Si2N2O (Cmc21), P on Si's site next to P on Si's site, charge +1, spin 1/2, about C1 symmetry, nucleus: P with 3 N at 1.66 to 1.67 Å, part of the defect and with the most spin by HSE (remark: this charge is never the stable one; the isotropic part lacks core polarization) -> eigenvalue of A(³¹P) closest to zero 3313 MHz, ³¹P A-tensor principal component of second-largest magnitude 3317 MHz, strongest principal phosphorus-31 hyperfine coupling 3849 MHz
zinc-blende GaP (F-43m), Nb on Ga's site, charge +1, spin 1/2, about D2d symmetry, nucleus: P with 4 Ga at 2.35 to 2.36 Å, 4.55 Å from the atom with the most spin, mean of 4 alike by HSE (remark: the isotropic part lacks core polarization) -> eigenvalue of A(³¹P) closest to zero 0.62 MHz, ³¹P A-tensor principal component of second-largest magnitude -2.16 MHz, strongest principal phosphorus-31 hyperfine coupling -2.31 MHz